Calculated properties

## an O vacancy with added 2 H near the interface of SiO2 on the polar faces of 4H-SiC, 0.7 Å into the amorphous SiO2 from interface 2, the C face, (000-1), of 4H-SiC against SiO2
DFT (r2SCAN) results
remark: one site in one model; shallow levels aren't counted
stable charge state across the 4H-SiC band gap: 0.00 e